First-principles data

## Hf3S2SeTe3 (space group Cm, #8), V_{Hf}^{0} (next to 3 S, 2 Se and 1 Te), 27-atom cell, from the pure elements
PET-OMAD-S (machine-learned potential) results
remark: doubtful: it includes the strain energy of another functional's geometry
ΔEf: 5.2 eV

## LaIrGe2Si(100) surface (space group I4mm, #107), 4.4 Å film
PBEsol results
surface energy: 1.3 J/m^2

## SrThBr6 (space group Pmma, #51)
r²SCAN+D3(BJ) results
calculated energy band gap: 2.8 eV

## TiSn2Pt2Se10 (space group C2/m, #12), two-dimensional (2D) nanosheet, 2 layers
rev-vdW-DF2 results
calculated smallest direct gap: 0.477 eV

## In4Sn4BiSb3 (space group P-43m, #215)
HSEsol results
calculated energy band gap: 0.0 eV

## Y3Rh2AgIn3 (space group P-62m)
optB88-vdW results
remark: doubtful: it includes the strain energy of another functional's geometry
formation energy from the elements: -0.6 eV per atom

## ScBi3S6 (space group P21/m, #11)
r²SCAN results
mh* (harmonic average over directions): 1.052 m0

## Ti2Nb3CN4 (space group P-6m2, #187), V_{Ti}^{0}, 40-atom cell, from the pure elements
SG4 results
remark: doubtful: it includes the strain energy of another functional's geometry
ΔEf: 4.0 eV

## Ti2Nb2CN3(010) surface (space group C2/m, #12), 4.6 Å film
HSEsol results
calculated energy band gap: 0.0 eV

## SrAu2In(10-10) surface (space group P63/mmc, #194), 12.4 Å film
WC results
remark: doubtful: it includes the strain energy of another functional's geometry
surface energy: 1.1 J/m^2

## TiIn3 (space group I4/mmm, #139)
PET-OMAD-S (machine-learned potential) results
c44: 41.05 GPa
isotropic Poisson ratio (VRH): 0.273
longitudinal sound speed in the polycrystalline material: 4.207 km s⁻¹
transverse sound velocity vt of the polycrystalline aggregate: 2.351 km s⁻¹
ΘD (elastic): 284.9 K

## Rb2Se5 (space group C2/m)
WC results
remark: without LO-TO splitting
highest Γ-point phonon frequency: 235 cm⁻¹

## Al5GaSi6P6 (space group Cm)
LDA results
mh* (harmonic average over directions): 0.303 m0

## TlAt (thallium astatide) (space group Fm-3m, #225), (001)-oriented surface, 14.0 Å film
r²SCAN results
E_vac − E_CBM: 3.0 eV

## Zr2TaGe6 (space group C222, #21)
r²SCAN+rVV10 results
electronic density of states near the Fermi level (within about 0.2 eV): 0.273 states/eV per atom

## TiTaNb2N4(110) surface (space group P4mm, #99), 8.6 Å film
HSE06 results
electron work function: 2.8 eV

## Al3GaS4I4 (space group Cm, #8)
LAK results
remark: doubtful: it includes the strain energy of another functional's geometry
formation energy from the elements: -1.1 eV per atom

## Pd6AuZn (space group P4/mmm, #123), V_{Pd}^{0} (next to 2 Au, 8 Pd and 2 Zn), 32-atom cell
PBEsol results
electronic density of states near the Fermi level (within about 0.4 eV): 0.934 states/eV per atom

## Li3Ag2Cu (space group Amm2, #38)
PBEsol results
atomic volume: 15 Å³/atom

## MnPtPd2 (space group P4/mmm), Cr substituting for Mn, 1 in 8
r²SCAN results
substitution energy: 0.9 eV

## PtAg3(311) surface (space group Pm-3m, #221), 7.3 Å film
HSE06 results
electronic density of states near the Fermi level (within about 0.2 eV): 0.255 states/eV per atom

## Ti5Cu3Al2 (space group P3m1, #156), V_{Cu}^{0} (site 3 of 3), 40-atom cell, from the pure elements
r²SCAN results
ΔEf: 1.3 eV

## AuCu2 (space group P63/mmc, #194), V_{Cu}^{0} (6-fold site), 36-atom cell
r²SCAN results
electronic density of states near the Fermi level (within about 0.4 eV): 0.299 states/eV per atom

## BeCdZn2S4 (space group Cm, #8)
DD-r²SCANH results
calculated maximum bandgap in the neighbourhood of the Fermi energy: 3.636 eV
calculated highest occupied to lowest unoccupied eigenvalue gap: 3.636 eV

## Fe3Pt4In (space group Pmmm)
r²SCAN+rVV10 results
net magnetization: 1.3 μ_B/atom

## orthorhombic europium(III) fluoride, Ti_{Eu}, 25% Ti
PBEsol results
calculated maximum bandgap in the neighbourhood of the Fermi energy: 1.036 eV
calculated highest occupied to lowest unoccupied eigenvalue gap: 0.000 eV

## Ti2CoAl(11-20) surface (space group R3m, #160), 4.3 Å film
PBEsol results
electron work function: 3.7 eV

## Pd2AuSn4 (space group C2/m, #12)
vdW-DF-cx results
calculated energy band gap: 0.0 eV

## CrTa2NbC4 (space group R3m, #160), Hf_{Nb}, 1 in 4
r²SCAN results
a-axis lattice constant: 3.148 angstrom
lattice constant c: 30.04 angstrom
average distance from the dopant site to its 6 nearest neighbors: 2.258 angstrom
relative change in volume per atom: 0.693 %

## CaCu2As2 (space group P4/nmm, #129)
r²SCAN results
electronic density of states near the Fermi level (within about 0.2 eV): 0.277 states/eV per atom

## CsRbScAgF6 (space group R3, #146)
r²SCAN results
formation energy from the elements: -3.2 eV per atom

## TiMo3Se2Te6 (space group P3m1, #156)
LDA results
remark: doubtful: it includes the strain energy of another functional's geometry
formation energy from the elements: -0.5 eV per atom